First-principles data

r2SCAN, for the best-conducting or the mean polarisation gives ordered Ta$_{0.5}$Nb$_{1.5}$GaC (P3m1, trigonal) (remark: above a zero of ε1 at 1.61 eV that is too damped to count) a ħω_p of the lowest plasmon (most conductive polarisation or polarisation average) of 21.00 eV.

r2SCAN+D4 gives ScSbTe$_3$ (Pnma, orthorhombic) a net magnetization of 0.00 μB per atom.

GGA-PBEsol gives Ir$_3$Si (101) (I4/mcm, tetragonal) a surface energy γ of 2.64 J m-2.

r²SCAN predicts that Tc2Si (Pnma) has a modulus of elasticity in shear of 89 GPa and an elastic modulus of 238 GPa.